Computed values

monoclinic SeOCl$_{2}$ (P2$_{1}$/m) | rev-vdW-DF2 (remark: doubtful: it relaxed to a cell whose proportions differ from the given one's by over 8%) | Hill shear modulus: 7.25 GPa | Hill-averaged Young's modulus: 17.64 GPa | Hill-averaged Poisson ratio: 0.217
rhombohedral CuIn$_{2}$Bi (R3m) | SevenNet-0 (machine-learned potential) | Hill shear modulus: 6.46 GPa | Hill-averaged Young's modulus: 18.54 GPa | stiffness matrix element C11: 55.49 GPa | stiffness matrix element C12: 43.47 GPa | stiffness matrix element C13: 44.09 GPa | stiffness matrix element C33: 54.76 GPa
trigonal ordered Cd$_{0.5}$Hg$_{0.5}$S$_{0.25}$Te$_{0.75}$ (P3m1) | Stillinger-Weber (force field) | Hill shear modulus: 19.05 GPa | Hill-averaged Young's modulus: 50.39 GPa | stiffness matrix element C11: 75.13 GPa | stiffness matrix element C12: 36.59 GPa | stiffness matrix element C13: 31.33 GPa | stiffness matrix element C33: 76.99 GPa
orthorhombic MgGa$_{2}$SnN$_{4}$ (Pmm2) | SevenNet-l3i5 (machine-learned potential) | Hill shear modulus: 69.70 GPa | Hill-averaged Young's modulus: 179.5 GPa | Hill-averaged Poisson ratio: 0.287 | longitudinal wave velocity of the polycrystalline aggregate: 6.595 km s⁻¹ | aggregate shear-wave velocity V$_{S}$: 3.601 km s⁻¹ | Θ$_{D}$ (elastic): 507.6 K
hexagonal MnGa$_{2}$Al$_{6}$ (P$\bar{6}$2m) | r2SCAN | Hill shear modulus: 46.40 GPa | Hill-averaged Young's modulus: 119.7 GPa | stiffness matrix element C11: 191.2 GPa | stiffness matrix element C12: 70.24 GPa | stiffness matrix element C13: 50.82 GPa | stiffness matrix element C33: 141.5 GPa
trigonal YbAg$_{2}$P$_{2}$ (P$\bar{3}$m1), constrained to the YbZn$_{2}$P$_{2}$ lattice | MACE-MPA-0 (machine-learned potential) | Hill shear modulus: 31.90 GPa | Hill-averaged Young's modulus: 86.51 GPa | stiffness matrix element C11: 143.2 GPa | stiffness matrix element C12: 93.23 GPa | stiffness matrix element C13: 73.34 GPa | stiffness matrix element C33: 138.5 GPa
trigonal Li$_{3}$ScBi$_{2}$ (P$\bar{3}$m1) | SevenNet-0 (machine-learned potential) | Hill shear modulus: 17.99 GPa | Hill-averaged Young's modulus: 47.20 GPa | stiffness matrix element C11: 76.91 GPa | stiffness matrix element C12: 32.89 GPa | stiffness matrix element C13: 24.94 GPa | stiffness matrix element C33: 60.82 GPa
monoclinic V$_{3}$Fe$_{2}$ (C2/m) | MACE-MPA-0 (machine-learned potential) | Hill shear modulus: 68.48 GPa | Hill-averaged Young's modulus: 183.7 GPa | highest zone-center phonon frequency of the computed cell: 223.8 cm-1 | Hill-averaged Poisson ratio: 0.342 | longitudinal wave velocity of the polycrystalline aggregate: 6.263 km s⁻¹ | aggregate shear-wave velocity V$_{S}$: 3.073 km s⁻¹
orthorhombic KO$_{2}$Cl (Cmcm) | SevenNet-0 (machine-learned potential) | Hill shear modulus: 3.93 GPa | Hill-averaged Young's modulus: 10.67 GPa | Hill-averaged Poisson ratio: 0.357 | longitudinal wave velocity of the polycrystalline aggregate: 2.788 km s⁻¹ | aggregate shear-wave velocity V$_{S}$: 1.314 km s⁻¹ | Θ$_{D}$ (elastic): 163.8 K
tetragonal Cs$_{2}$ScI$_{5}$ (P4/mmm) | r2SCAN | Hill shear modulus: 4.25 GPa | Hill-averaged Young's modulus: 11.04 GPa | stiffness matrix element C11: 17.68 GPa | stiffness matrix element C12: 1.46 GPa | stiffness matrix element C13: 4.13 GPa
Ti2Au4Cd3 (P-3m1) | PET-MAD-S 1.6 (machine-learned potential) | Hill shear modulus: 22.59 GPa | Hill-averaged Young's modulus: 63.36 GPa | stiffness matrix element C11: 171.8 GPa | stiffness matrix element C12: 93.40 GPa | stiffness matrix element C13: 76.11 GPa | stiffness matrix element C33: 144.6 GPa
tetragonal Mg$_{3}$Sc$_{4}$Al (P4/mmm) | SevenNet-0 (machine-learned potential) | Hill shear modulus: 16.44 GPa | Hill-averaged Young's modulus: 44.92 GPa | stiffness matrix element C11: 65.23 GPa | stiffness matrix element C12: 48.85 GPa | stiffness matrix element C13: 52.75 GPa | stiffness matrix element C33: 65.06 GPa
tetragonal Au$_{8}$Ag (I4/mmm) | EAM (force field) | Hill shear modulus: 29.44 GPa | Hill-averaged Young's modulus: 83.23 GPa | stiffness matrix element C11: 211.3 GPa | stiffness matrix element C12: 120.2 GPa | stiffness matrix element C13: 149.8 GPa | stiffness matrix element C33: 181.1 GPa
Pt5Ni3 (Cmmm) | MACE-MPA-0 (machine-learned potential) | Hill shear modulus: 77.65 GPa | Hill-averaged Young's modulus: 209.3 GPa | Hill-averaged Poisson ratio: 0.348 | longitudinal wave velocity of the polycrystalline aggregate: 4.429 km s⁻¹ | aggregate shear-wave velocity V$_{S}$: 2.138 km s⁻¹ | Θ$_{D}$ (elastic): 296.4 K
Sr3Ga3Ge2TaO14 (P321) | MACE-MPA-0 (machine-learned potential) | Hill shear modulus: 40.32 GPa | Hill-averaged Young's modulus: 104.5 GPa | stiffness matrix element C11: 125.8 GPa | stiffness matrix element C12: 57.51 GPa | stiffness matrix element C13: 59.84 GPa | stiffness matrix element C33: 171.9 GPa
Sc2In2AlN5 (R3m), R3m order with 12% unlike pairs | MACE-MPA-0 (machine-learned potential) | Hill shear modulus: 107.4 GPa | Hill-averaged Young's modulus: 272.1 GPa | highest zone-center phonon frequency of the computed cell: 640.6 cm-1 | total energy minus that of the R$\bar{3}$m configuration in which 0% of pairs are unlike: 3.553 meV/atom | Hill-averaged Poisson ratio: 0.267 | longitudinal wave velocity of the polycrystalline aggregate: 7.485 km s⁻¹
trigonal ordered MnHgSe$_{0.5}$Te$_{1.5}$ (P3m1) | MACE-MPA-0 (machine-learned potential) | Hill shear modulus: 12.64 GPa | Hill-averaged Young's modulus: 34.25 GPa | stiffness matrix element C11: 58.29 GPa | stiffness matrix element C12: 34.93 GPa | stiffness matrix element C13: 26.73 GPa | stiffness matrix element C33: 61.23 GPa
tetragonal Fe$_{3}$Co$_{3}$Pt$_{2}$ (P4mm) | MACE-MPA-0 (machine-learned potential) | Hill shear modulus: 67.39 GPa | Hill-averaged Young's modulus: 181.6 GPa | stiffness matrix element C11: 276.4 GPa | stiffness matrix element C12: 132.5 GPa | stiffness matrix element C13: 186.3 GPa | stiffness matrix element C33: 225.4 GPa
Cd3ZnSe3Te (Pmm2) | MACE-MPA-0 (machine-learned potential) | Hill shear modulus: 14.86 GPa | Hill-averaged Young's modulus: 39.81 GPa | Hill-averaged Poisson ratio: 0.339 | longitudinal wave velocity of the polycrystalline aggregate: 3.398 km s⁻¹ | aggregate shear-wave velocity V$_{S}$: 1.675 km s⁻¹ | Θ$_{D}$ (elastic): 180.1 K
monoclinic C$_{7}$H$_{3}$F$_{2}$N (P2$_{1}$/m) | rVV10 | Hill shear modulus: 5.07 GPa | Hill-averaged Young's modulus: 13.50 GPa | Hill-averaged Poisson ratio: 0.332
Cu8Ru (I4/mmm) | GFN1-xTB (tight binding) | Hill shear modulus: 20.32 GPa | Hill-averaged Young's modulus: 56.11 GPa | stiffness matrix element C11: 103.2 GPa | stiffness matrix element C12: 54.83 GPa | stiffness matrix element C13: 74.07 GPa | stiffness matrix element C33: 91.93 GPa
rhombohedral COS (R3m) | vdW-DF3-opt1 | Hill shear modulus: 4.83 GPa | Hill-averaged Young's modulus: 12.27 GPa | stiffness matrix element C11: 13.80 GPa | stiffness matrix element C12: 6.26 GPa | stiffness matrix element C13: 1.12 GPa
Sc2TlInSe4 (P2/m) | PET-MAD-S 1.6 (machine-learned potential) | Hill shear modulus: 27.98 GPa | Hill-averaged Young's modulus: 69.35 GPa | Hill-averaged Poisson ratio: 0.239 | longitudinal wave velocity of the polycrystalline aggregate: 3.747 km s⁻¹ | aggregate shear-wave velocity V$_{S}$: 2.194 km s⁻¹ | Θ$_{D}$ (elastic): 244.8 K
tetragonal LiCd$_{2}$ScTe$_{4}$ (I$\bar{4}$2m) | PBEsol | Hill shear modulus: 8.30 GPa | Hill-averaged Young's modulus: 22.93 GPa | stiffness matrix element C11: 40.28 GPa | stiffness matrix element C12: 29.04 GPa | stiffness matrix element C13: 28.04 GPa
ZrTiV3Pt (R3m) | PET-OMat-S (machine-learned potential) | Hill shear modulus: 55.89 GPa | Hill-averaged Young's modulus: 150.7 GPa | stiffness matrix element C11: 224.1 GPa | stiffness matrix element C12: 134.3 GPa | stiffness matrix element C13: 124.2 GPa | stiffness matrix element C33: 276.3 GPa
orthorhombic Ti$_{2}$Nb$_{2}$FeAl$_{7}$ (Imm2) | PET-OMat-S (machine-learned potential) | Hill shear modulus: 67.40 GPa | Hill-averaged Young's modulus: 170.3 GPa | Hill-averaged Poisson ratio: 0.263 | longitudinal wave velocity of the polycrystalline aggregate: 6.721 km s⁻¹ | aggregate shear-wave velocity V$_{S}$: 3.810 km s⁻¹ | Θ$_{D}$ (elastic): 503.9 K
B2 MnV | PET-OMat-S (machine-learned potential) | Hill shear modulus: 115.3 GPa | Hill-averaged Young's modulus: 294.7 GPa | stiffness matrix element C11: 441.1 GPa | stiffness matrix element C12: 111.8 GPa | stiffness matrix element C44: 90.50 GPa | Hill-averaged Poisson ratio: 0.278
orthorhombic ordered In$_{0.8}$Al$_{0.2}$P$_{0.4}$Sb$_{0.6}$ (Imm2), constrained to the In$_{4}$AlAs$_{2}$Sb$_{3}$ lattice | PBEsol | Hill shear modulus: 24.51 GPa | Hill-averaged Young's modulus: 61.75 GPa | Hill-averaged Poisson ratio: 0.260 | longitudinal wave velocity of the polycrystalline aggregate: 3.918 km s⁻¹ | aggregate shear-wave velocity V$_{S}$: 2.231 km s⁻¹ | Θ$_{D}$ (elastic): 235.5 K
tetragonal Al$_{4}$BP$_{5}$ (I$\bar{4}$m2) | MACE-MPA-0 (machine-learned potential) | Hill shear modulus: 43.45 GPa | Hill-averaged Young's modulus: 113.5 GPa | stiffness matrix element C11: 162.3 GPa | stiffness matrix element C12: 48.46 GPa | stiffness matrix element C13: 79.25 GPa | stiffness matrix element C33: 142.5 GPa
cubic ZrIr$_{7}$ (Fm$\bar{3}$m) | GFN1-xTB (tight binding) | Hill shear modulus: 94.97 GPa | Hill-averaged Young's modulus: 240.9 GPa | stiffness matrix element C11: 269.6 GPa | stiffness matrix element C12: 125.0 GPa | stiffness matrix element C44: 114.0 GPa | Hill-averaged Poisson ratio: 0.268
tetragonal CoPt$_{7}$ (I4/mmm) | PET-OMat-S (machine-learned potential) | Hill shear modulus: 66.42 GPa | Hill-averaged Young's modulus: 181.2 GPa | stiffness matrix element C11: 279.8 GPa | stiffness matrix element C12: 196.6 GPa | stiffness matrix element C13: 190.4 GPa | stiffness matrix element C33: 279.9 GPa
trigonal Zr$_{2}$Au$_{4}$Mg$_{3}$ (P$\bar{3}$m1) | PET-MAD-S 1.6 (machine-learned potential) | Hill shear modulus: 22.46 GPa | Hill-averaged Young's modulus: 62.05 GPa | Hill-averaged Poisson ratio: 0.382 | longitudinal wave velocity of the polycrystalline aggregate: 3.425 km s⁻¹ | aggregate shear-wave velocity V$_{S}$: 1.499 km s⁻¹ | Θ$_{D}$ (elastic): 188.0 K